Simulation summary

Br$_{3}$Cd$_{2}$Cl$_{3}$Cs$_{2}$ in R-3m, rhombohedral, (1,1) superlattice | r2SCAN | E$_{form}$: -1.67 eV atom⁻¹
Ge$_{2}$SiTi in P-4m2, tetragonal | PBE | electronic DOS in a window of about ±0.4 eV centered on the Fermi energy: 0.618 states/eV per atom | elastic constant C$_{11}$: 80.41 GPa | elastic constant C$_{12}$: 40.78 GPa | elastic constant C$_{13}$: 57.41 GPa | elastic constant C$_{33}$: 110.3 GPa | elastic constant C$_{44}$: -70.04 GPa
NbMoTiVSi4 in Pmm2, 2 + 2 superlattice | PBE (remark: doubtful: it includes the strain energy of another functional's geometry) | E$_{form}$: -0.32 eV atom⁻¹
Fe$_{2}$NiPt in Pmmm, orthorhombic | EAM (force field) | average volume per atom: 11.8 Å³/atom
GaSSbSe$_{2}$, 2D slab, 2L, parallel orientation, Se eclipsing Se | HSEsol | calculated E$_{g}$^dir: 1.375 eV
AgPd in P3m1, trigonal, (2,2) superlattice | LDA (remark: doubtful) | electronic DOS in a window of about ±0.4 eV centered on the Fermi energy: 0.745 states/eV per atom
CdCl$_{2}$, 2D slab, parallel bilayer, Cl-on-Cd stacking | LDA | E$_{vac}$ − E$_{VBM}$: 7.98 eV
AlGaN$_{4}$Y$_{2}$ in P3m1, trigonal, (2,2) superlattice | PET-MAD-S 1.6 (machine-learned potential) | average volume per atom: 14.6 Å³/atom
GeSSe, 2D slab, two monolayers stacked with a 180° twist, selenium above selenium | SevenNet-l3i5+D3(BJ) (machine-learned potential) | interlayer binding energy E$_{b}$ of the two sheets: 0.340 J/m²
LaLuO$_{6}$Y$_{2}$ in P3m1, trigonal, (2,2) superlattice | PBEsol (remark: doubtful: it includes the strain energy of another functional's geometry) | E$_{form}$: -3.64 eV atom⁻¹
CoNiPd$_{2}$Si$_{4}$ in P4mm, tetragonal, (1,1) superlattice | SevenNet-l3i5 (machine-learned potential) | average volume per atom: 12.9 Å³/atom
H$_{7}$Hf$_{4}$O in P-43m, cubic | SevenNet-l3i5 (machine-learned potential) | E$_{form}$: -0.73 eV atom⁻¹
MgS$_{3}$Si in Cc, monoclinic | PBEsol | Debye temperature from elastic wave velocities: 297.4 K
Sn2Ge2SSeTe2 in Pm, 2 + 2 superlattice | rev-vdW-DF2 | average volume per atom: 27.3 Å³/atom
GeNbCSn in P3m1 | r2SCAN+rVV10 | electronic DOS in a window of about ±0.4 eV centered on the Fermi energy: 0.602 states/eV per atom
In2GaAlP4 in Pmm2 | PET-MAD-S 1.6 (machine-learned potential) | average volume per atom: 22.9 Å³/atom